1. CH₃CH₂C(O)CHCHCHCH* + O* -> CH₃CH₂C(O)CHCHCCH* + OH* on Mo (110): r2SCAN+rVV10//rev-vdW-DF2 (remark: not checked against measurements) reaction energy for separately adsorbed reactants and products 0.48 eV